Computed values

## 3C-SiC, Vac_{Si}-mediated Se_{Si} diffusion, path: the lowest for long-range travel, charge +1
DFT-HSE06 results
remark: not checked against measurements
lowest eigenvalue of the saddle-point elastic dipole tensor relative to the orientation-averaged ground state (positive for lattice expansion): 3.5 eV
intermediate principal component of the activation elastic dipole, saddle point minus orientation-averaged ground state (positive if it expands the crystal): 18.7 eV
largest principal value of the saddle-point elastic dipole tensor relative to the orientationally averaged ground-state dipole tensor (positive for lattice expansion): 23.9 eV

## gas-phase reaction V(SiMe3)Cl3 → VCl3 + SiMe3
a collision-limit estimate on r2SCAN-D4//PBE0-D3(BJ) results
remark: not checked against measurements
log10(k∞,max/s⁻¹) at 200 °C: 0.7
log10(k∞,max/s⁻¹) at 300 °C: 4.0
log10(k∞,max/s⁻¹) at 400 °C: 6.3

## reaction TiCl4* → TiCl3* + Cl* on Al-terminated γ-TiAl(110) precovered with 6.6 C2H5 per nm², lateral cell area: 1.37 nm²
RPBE//rev-vdW-DF2 results
remark: the surface itself rearranges; may include the slab's own magnetism; the program warned about an electronic state; an adsorbed state may be short-lived; the saddle has no imaginary mode on a rigid slab; the layer rearranges into a higher form than its reference, and a lower one may exist; may include a further rebuilding of the surface; the reactant is unbound in this method, so this means little
energy barrier for the surface reaction from the adsorbed initial state: 2.46 eV

## a shorted capacitor of wurtzite Al0.67Sc0.33N (0001) between Ti-ended TiN(111) electrodes, 8 cation planes thick, ordered alloy with zigzag chains of the rarer cation, rock-salt TiN strained to fit the film, single domain, with 1/3 F added for each outermost cation at its top interface, polarized toward the top interface
TASK on r2SCAN+rVV10 geometries results
remark: not checked against measurements; the electrode is strained by up to 5.6%
top-contact Schottky barrier for electrons minus that of the stoichiometric contact: -0.51 eV

## added Ir atom in a-SrTiO3, charge q = +1, EF − E_VBM = Eg/2, mean of the per-cell minimum-energy sites
r2SCAN+rVV10 on r2SCAN geometries results
remark: not checked against measurements; a learned potential made the glass
heat of solution relative to bulk Ir: 2.17 eV
E_sol (ref. free Ir atom): -5.41 eV

## reaction cyclo[C(CH3)N(CH3)SiHN(CH3)]* → SiHN(C(CH3)(NCH3))(CH3)* on Ni/Si-terminated NiSi(010) (axes b < a < c)
rev-vdW-DF2 results
remark: this method missed its lab check
energy barrier for the surface reaction from the adsorbed initial state: 0.11 eV

## o-HfO2 in Pca2_1, orthorhombic, interstitial oxygen, spin magnetic moments of 1 and 0 μB in charge states +1 and 0, respectively
DFT-r2SCAN results
remark: one charge is never the lowest (negative U); from an extrapolated curve; such values missed their lab check
relaxation energy in charge state +1, from the equilibrium geometry of charge state 0: 0.76 eV
Huang–Rhys factor in charge state +1, starting from the geometry of charge state 0: 23

## indium zinc oxide (amorphous, 1 In per 1 Zn), O atom (bonded to 1 In and 3 Zn at 1.93 to 2.11 Å) (the lower in coupling of 2 such), quenched, defect-free, sample ID 5
r2SCAN with semicore states results
remark: such values missed their lab check; a learned potential made the glass
¹⁷O C_Q: -1.64 MHz

## TiN in Fm-3m, cubic, iridium diffusing by the vacancy mechanism, substitutional on the Ti site, paired with V_Ti
optB86b-vdW on r2SCAN geometries results
remark: not checked against measurements; activation energies built on it missed their lab check
migration energy for three-dimensional diffusion: 3.78 eV
highest saddle-point energy for solute jumps, relative to the most stable solute–vacancy pair: 1.93 eV

## SnS2 in P-3m1, trigonal, 1T, tensile strain along [2-1-10] with all other stresses allowed to relax
optB88-vdW results
remark: past the first instability in r2SCAN+rVV10
σ_true at 32.5% tensile strain: 10.1 GPa
σ_true at 35% tensile strain: 9.97 GPa

## TaSi2 in P6_222, hexagonal, interstitial carbon (C_{i}) diffusion, along the slowest direction, in the (001) plane
RPBE + harmonic transition-state theory on rescaled r2SCAN geometries and vibrations results
remark: not checked against measurements; most of the impurity would be trapped at vacancies, so a measured diffusivity would be lower
common logarithm of the diffusion constant in m² s⁻¹ at 100 °C: -15.3
common logarithm of the diffusion constant in m² s⁻¹ at 400 °C: -11.3
common logarithm of the diffusion constant in m² s⁻¹ at 800 °C: -9.3
Arrhenius activation energy Ea of diffusion at 400 °C: 0.69 eV
log10 D0 (D0 in m²/s, T = 400 °C): -6.1

## near-interface N_O in an a-Al2O3/a-InGaZnO4 stack, 2.7 Å into the amorphous InGaZnO4 from interface 2, at a site bonded to 1 Ga + 2 In + 1 Zn, Fermi level at the VBM of amorphous InGaZnO4, against N2 molecules and O2 molecules
DFT-HSE06 results
remark: one site in one model; not checked against measurements
defect formation energy in charge state 0: 4.65 eV

## amorphous-phase GeSe, one He atom, bottleneck of one cell, d(center–nearest atom) = 2.15 Å in the unperturbed host, guest–host d_min = 2.60 Å for He···Se
r2SCAN+rVV10 results
remark: a learned potential made the glass
hop distance over the barrier: 4.9 angstrom
greatest start-to-end displacement of an atom of the glass matrix in the activated hop: 0.2 angstrom
migration energy Em for that individual jump from its shallower side, computed with coarser settings: 0.20 eV
ETS − E(deeper site) for that single hop at coarser settings: 0.39 eV

## wurtzite InN in P63mc, interstitial Ag
DFT-r2SCAN results
dNN(Ag–N) at q = +1: 2.29 angstrom

## amorphous-phase As2Se3, reaction Se-Se + HCl → Se-Cl + H-Se of one molecule with one Se-Se bond, at one 2.35 Å bond picked as typical, with the attacked Se bonded to 1 Se and 1 As, and the leaving Se to 1 Se and 1 As at an angle of 103° to the bond, in the product
r2SCAN+rVV10 results
remark: a learned potential made the glass
r(Se_attacked···Se_leaving): 3.39 angstrom
separation between the Se under attack and the incoming molecule's Cl: 2.21 angstrom
distance of the transferred hydrogen atom from the molecule's chlorine atom: 2.82 angstrom
separation between the departing selenium and the hydrogen being transferred: 1.48 angstrom

## β-Si3N4(0001) at surface densities of 6.0 Cl nm⁻² and 6.0 NH nm⁻², etch step (*N)2SiCl2 + HCl(g) → (*N)SiCl3 + *NH (HCl breaking the Si-N back bond; once the site has reacted with 1 HCl; the site also has a dative bond to *NH2), 1.50 nm² slab model
r2SCAN+rVV10 results
remark: includes the relief of any strain from the step before; other bonds change too
vibrational zero-point correction to the product energy with respect to the infinitely separated reactants: 0.13 eV

## rock-salt MgO, nitrogen incorporated on the oxygen sublattice paired with a magnesium vacancy defect, charge +1, Cs symmetry, local vibrational mode: the only one, mainly a stretch of O-N
DFT-r2SCAN results
fractional contribution of the defect's nitrogen atom to the kinetic energy of the mode: 0.54
fractional contribution to the kinetic energy of the mode from one oxygen atom located 1.32 Å from the defect nitrogen: 0.45
vibration angle of the defect's N atom from a ⟨110⟩ direction: 9 deg

## near-interface interstitial O atom in the HfO2-on-GaN(0001) stack, 1.0 Å into the amorphous HfO2 from interface 1, the Ga face, (0001), of GaN against HfO2, bonded to 2 Ga + 1 N at charge +2, bonded to 1 Ga + 2 Hf at charge -2
TASK results
remark: one site in one model; shallow levels aren't counted; includes a wider rearrangement of the stack; the defect moves or rebonds away from this site; its depth differs with its charge
equilibrium charge state with EF = E_VBM of GaN: 2 e
equilibrium charge state with EF at the conduction band edge of GaN: -2 e

## solid Zr(C16H25NSi)(NMe2)2 (C16H25NSi has SMILES CC(C)(C)[N-][Si](C)(C)[c-]1cc2c(c1)C1CCC2C1), molecular crystal, space group Pbca, 8 formula units per primitive cell, an ordered model of a disordered crystal
r2SCAN+rVV10//rev-vdW-DF2 results
remark: the same calculation in rev-vdW-DF2 missed its lab check on differences between like compounds
magnitude of the static lattice energy (vibrations neglected): 131.2 kJ mol⁻¹
ΔH_sub(298 K) estimated as ΔE_static − 2RT: 126.3 kJ mol⁻¹

## (Ca, Ge)-codoped w-AlN with Ca on 16.7% and Ge on 16.7% of cation sites, stress-free, single Al32Ca8Ge8N48 special quasirandom structure, collective polarization reversal through the hexagonal-BN-like intermediate
DFT (LDA) results
remark: the same calculation in r2SCAN+rVV10 missed its lab check; real films switch at far lower fields
ideal coercive field from the steepest point of the switching energy profile, forward: 31.4 MV/cm
intrinsic switching field from the maximum slope of the energy path, backward: 30.6 MV/cm

## Ti2N in P4_2/mnm, tetragonal, niobium diffusing by the vacancy mechanism, substitutional on the Ti site, paired with V_Ti
DFT-r2SCAN results
magnetic moment of Nb in the lowest-energy state: 0 Bohr magnetons
defect relaxation volume in the ground state: -1.0 Å³
minimum Nb-N distance in the ground state: 2.12 angstrom

## hydroxylated hexagonal La2O3(0001), with 10.0 OH per nm², etch step HBr(g) → Br (on 2 La) + H (on 1 OH) (HBr splitting its H-Br bond, starting over La and O), 1.20 nm² slab model
HSE06-D3(BJ)//r2SCAN+rVV10 results
remark: not checked against measurements; other bonds change too; the surface has many forms, and lower ones may exist; the surface is metastable, as it has a lower form
ΔE of the same dissociation, separated reactants to lowest-energy product found, bonding not necessarily as in the equation: -2.50 eV

## Si40O70 model of amorphous SiOₓ with x = 1.75, one H2O molecule, at one cell's bottleneck, in a ring of 10 Si and 9 O atoms, centred 2.03 Å from the nearest atom of the undisturbed glass, closest contact H to O 1.68 Å, at the transition state
r2SCAN+rVV10 results
remark: the glass is a bond-switching model
rigid-host harmonic ω_max of the guest: 3870 cm^-1
rigid-host harmonic frequency ω of guest mode 2 (in descending order of frequency): 3700 cm^-1
3rd largest harmonic wavenumber of the guest species with the host immobilized: 1570 cm^-1
harmonic vibrational frequency of the guest's 4th highest mode with the glass atoms frozen: 600 cm^-1
harmonic vibrational frequency of the guest's 5th highest mode with the glass atoms frozen: 430 cm^-1
harmonic vibrational frequency of the guest's 6th highest mode with the glass atoms frozen: 350 cm^-1

## ordered Hf0.5Zr0.5O2 in Pc, monoclinic, tungsten incorporated on the hafnium sublattice paired with hydrogen at an interstitial site, overall spin moment 1 μB when the defect charge is +2, 2 μB when it is +1, metastable arrangement when it is +2
DFT-HSE06 results
remark: the pair isn't bound at some charges
transition level ε(2+/+) measured from the VBM: 3.06 eV
transition level ε(2+/+) measured down from the CBM: 2.56 eV

## clean GaAs(110) surface, reaction Ga(CH3)3(g) → Ga(CH3)2* + CH3* (dissociative adsorption; Ga(CH3)2 goes to the As atom and CH3 to the Ga atom) at two top atoms that face each other across a trough (bare Ga and bare As), lateral cell area of 1.35 nm²
rev-vdW-DF2//r2SCAN+rVV10 results
remark: not checked against measurements
E(product) − E(separated reactants): -0.87 eV

## the intermediate in the aqueous cleavage of the Si-C bond of Si(OH)2-CH2 in the ring Si(OH)2CH2(SiH2CH2) (a cluster model of SiC or SiCO) by OH⁻, 3 further explicit waters, etchant at 1 mol/L, associative path; at this point: adduct
ωB97M-V/SMD//B3LYP-D4 results
Si-C Wiberg bond order (bond to the leaving group): 0.62
q_IAO(central Si): 1.66 e
IAO charge on the leaving C: -1.12 e

## CH3CC* → CH2CC* + H* on the Al-terminated Ni2Al3(10-11) surface
harmonic transition-state theory on rev-vdW-DF2 results
remark: this method missed its lab check on barriers
lg(k_fwd/s⁻¹) at 200 °C: 2.3
lg(k_fwd/s⁻¹) at 300 °C: 4.1
lg(k_fwd/s⁻¹) at 400 °C: 5.4
log10(k_rev/s⁻¹) at 300 °C, per site at unit coverages: 3.0

## a-Si2N2O with coverages of 1.7 nm⁻² for NH2, 3.4 nm⁻² for OH and 3.4 nm⁻² for NH, etch step (*NH)(*O)Si(OH)2 + H2O(g) → (*NH)Si(OH)3 + *OH (H2O breaking the Si-O back bond, with a neighbouring group of the surface as the proton's relay; once the site has reacted with 1 H2O), Si site, reactant r(Si-O) = 1.62, 1.63, 1.66 Å and r(Si-N) = 1.71 Å, rupture of the 1.66 Å bond, A_cell = 1.18 nm²
r2SCAN+rVV10 results
remark: its edge-sharing tetrahedra may be unusually reactive; one patch of a glass that a learned potential made; one site of one small amorphous model; the surface is metastable, as it has a lower form
vibrational zero-point correction to the product energy with respect to the infinitely separated reactants: 0.05 eV

## Rh(111) (clean), band of the in-plane vibration of H bonded to three Rh (the higher in wavenumber of 2 such; one mode per cell) at the reacting site before the step F* + H* → HF (earlier: HF dissociates at a bond to H), A_cell = 1.0 nm²
DFT-PBEsol results
remark: such values missed their lab check in r2SCAN+rVV10
band position (harmonic approximation): 822 cm^-1

## reaction Zr(CH3)Cp2* → ZrCp2* + CH3* on Al-terminated D023-ZrAl3(110)
optB88-vdW//rev-vdW-DF2 results
remark: the same calculation in rev-vdW-DF2 missed its lab check
energy barrier for the surface reaction from the adsorbed initial state: 0.45 eV

## zinc-blende Si0.5Ge0.5, platinum incorporated on the silicon sublattice, an ordered alloy, charge +1, spin 1/2, about C3v symmetry, nucleus: Si with 4 Ge at 2.39 to 2.41 Å, 4.02 Å from the atom with the most spin, mean of 3 alike
r2SCAN on HSE06 geometries results
remark: sensitive to the k-mesh; the isotropic part lacks core polarization
A_iso(²⁹Si): -29.9 MHz
b(²⁹Si) (A∥ = a + 2b): -5.07 MHz

## the reaction Hf(HBr)(NH)Br3* → Hf(NH)Br3* + HBr* on Hf/N-terminated HfN(100)
harmonic transition-state theory on rev-vdW-DF2 results
remark: this method missed its lab check on barriers; freeing the products takes more than this barrier; only an estimate, as no saddle converged; a reactant or product has no intact minimum
lg(k_fwd/s⁻¹) at 200 °C: 9.8
lg(k_fwd/s⁻¹) at 300 °C: 10.3
lg(k_fwd/s⁻¹) at 400 °C: 10.7